crystal	space group	case	theory	remark	result
RhCo2	Fd-3m, cubic	-	r2SCAN meta-GGA	-	average DOS within approximately ±0.2 eV of the Fermi level 0.700 states/eV per atom; spin polarisation near the Fermi level -66.55 %; polycrystalline shear modulus in the Voigt-Reuss-Hill approximation 97.99 GPa; E_VRH 257.1 GPa; C11 332.8 GPa; C12 174.8 GPa
Cu2Al3	P-3m1, trigonal	(10-10) biaxial strain, ε∥ = +1.6%, ε⊥ = 0	r²SCAN+D3(BJ)	-	average DOS within approximately ±0.2 eV of the Fermi level 0.237 states/eV per atom
Nb2Mn	P-3m1, trigonal	-	HSE06 hybrid DFT	-	average DOS within approximately ±0.2 eV of the Fermi level 0.500 states/eV per atom
Pt5Pd2Zn	I4/mmm, tetragonal	biaxial ε∥ = -1.2%, (100) plane	DFT (PBEsol)	-	average DOS within approximately ±0.2 eV of the Fermi level 0.971 states/eV per atom; strain-induced change in total energy 3.470 meV per atom; avg. in-plane stress (+ = tension) -3.157 GPa
Pd6Si	P4/mmm, tetragonal	cell parameters taken from Au6Si	DFT-LDA	-	average DOS within approximately ±0.2 eV of the Fermi level 0.771 states/eV per atom
FeCuGa2	P4/mmm, tetragonal	-	DFT-LDA	doubtful: it relaxed to a cell whose proportions differ from the given one's by over 8%	average DOS within approximately ±0.2 eV of the Fermi level 0.643 states/eV per atom; average band velocity magnitude at EF 3.808 10⁵ m/s; maximum site-projected spin moment 0.000 Bohr magnetons
HfVCr2N2	Amm2, orthorhombic	cell parameters taken from HfVMo2N2	r2SCAN meta-GGA	doubtful	average DOS within approximately ±0.2 eV of the Fermi level 0.784 states/eV per atom; spin polarisation near the Fermi level 26.04 %; maximum site-projected spin moment 2.766 Bohr magnetons
L21 ZrNi2Sn	-	-	DFT (PBEsol)	-	average DOS within approximately ±0.2 eV of the Fermi level 0.576 states/eV per atom; average band velocity magnitude at EF 3.682 10⁵ m/s
VPd7	I4/mmm	-	WC	doubtful: the average over energy may be far from the value at the Fermi level itself, and can even change the other way	average DOS within approximately ±0.2 eV of the Fermi level 1.007 states/eV per atom
CeAu2Si2	I4/mmm, tetragonal	cell parameters taken from CeCu2Si2	DFT-LDA	-	average DOS within approximately ±0.2 eV of the Fermi level 1.189 states/eV per atom
Ni3Si	Fm-3m, cubic	cell parameters taken from Mn3Si	DFT-LDA	-	average DOS within approximately ±0.2 eV of the Fermi level 0.642 states/eV per atom; average band velocity magnitude at EF 4.663 10⁵ m/s; maximum site-projected spin moment 0.000 Bohr magnetons
Ta2VFe3	R-3m, rhombohedral	-	DFT (PBEsol)	-	average DOS within approximately ±0.2 eV of the Fermi level 1.292 states/eV per atom; spin polarisation near the Fermi level -11.90 %; maximum site-projected spin moment 0.747 Bohr magnetons; element-resolved orbital moment for the most magnetic element 0.067 Bohr magnetons; polycrystalline shear modulus in the Voigt-Reuss-Hill approximation 97.84 GPa; E_VRH 258.2 GPa
Y3IrAl3SnGe	P-6, hexagonal	ε_[11-20] = -1.5%, uniaxial	HISS	-	average DOS within approximately ±0.2 eV of the Fermi level 0.196 states/eV per atom
Pt3SiGe4	Pm, monoclinic	-	r2SCAN meta-GGA	-	average DOS within approximately ±0.2 eV of the Fermi level 0.288 states/eV per atom; polycrystalline shear modulus in the Voigt-Reuss-Hill approximation 40.86 GPa; E_VRH 110.5 GPa; ν (Hill average) 0.353; longitudinal sound velocity vl (polycrystalline) 4.126 km s⁻¹; transverse acoustic velocity vT in polycrystalline form 1.968 km s⁻¹
HgO	R3m	on the lattice of CdO	vdW-DF	-	average DOS within approximately ±0.2 eV of the Fermi level 0.103 states/eV per atom
CoCu3	Pm-3m, cubic	-	DFT (PBEsol)	-	average DOS within approximately ±0.2 eV of the Fermi level 1.206 states/eV per atom; average band velocity magnitude at EF 1.967 10⁵ m/s; spin polarisation near the Fermi level -67.81 %; polycrystalline shear modulus in the Voigt-Reuss-Hill approximation 60.32 GPa; E_VRH 162.7 GPa; C11 215.4 GPa